DFT results

formula; symmetry; theory; result
CuY₂La; P4/mmm; DFT-r2SCAN; density of states at the Fermi level 1.20 per eV per atom
SnInSc₆; P4/mmm; DFT-r2SCAN; DOS at E_F with SOC 0.68 per eV per atom
NpCuCsS₃; Cmcm; r2SCAN+rVV10; "Cs 5p electron count per atom (filled states) 6.0; band center ε_5p − E_VBM of occupied Cs states -8.22 eV; Cu 3d electron count per atom (filled states) 9.7; band center ε_3d − E_VBM of occupied Cu states -1.98 eV; Np 6d electron count per atom (filled states) 2.4; Np 5f electron count per atom (filled states) 4.0"
InPd₇Sb₂P₂; I4/mmm; DFT-r2SCAN; "lightness (L*) 85; a* (CIELAB colour) 1; CIE b* 3; chroma (C*_ab) 3"
TcLiRbCl₆; P-31c; r2SCAN+rVV10; splitting between the top valence band and the next same-spin band 0.00 eV
AlLa₂Ca; P4/mmm; DFT-r2SCAN; total magnetic moment per atom 0.00 μB/atom
PuRaCl₆; R-3; r2SCAN+rVV10; "m_h (∥ ab) 28 m₀; hole mass parallel to the c-axis 6.1 m₀"
Fe₂NaCl₆; C2; r2SCAN+U+rVV10; splitting between the top valence band and the next same-spin band 0.76 eV
LiInSiF6; P312; r2SCAN with spin–orbit coupling; "spin splitting ΔE_VB 1 meV; spin-splitting energy ΔE (CB) 1 meV"
CaAg11Al; C2/m; DFT-r2SCAN; "unscreened intraband plasma energy 5.72 eV; smallest eigenvalue of the unscreened plasma frequency tensor 5.11 eV; lowest bulk plasmon energy 7.52 eV; plasmonic figure of merit −ε′/ε″ at 633 nm 2.2; opaque-surface solar absorptance α_sol 18 %; VLT (10 nm film) 40 %"
Ga₇Mg₃; C2/m; DFT-r2SCAN; "reflectance at 450 nm 87 %; reflectance at 550 nm 86 %; reflectance at 633 nm 86 %; reflectance at 650 nm 87 %"
Fe₇Sc₄Ge₆; Im-3m; DFT-r2SCAN; "Sc 3d electron count per atom (filled states) 2.0; DOS-weighted average of E − E_F over occupied Sc 3d states -2.23 eV; Fe 3d electron count per atom (filled states) 6.8; DOS-weighted average of E − E_F over occupied Fe 3d states -2.39 eV; Ge 4s electron count per atom (filled states) 1.4; DOS-weighted average of E − E_F over occupied Ge 4s states -9.24 eV"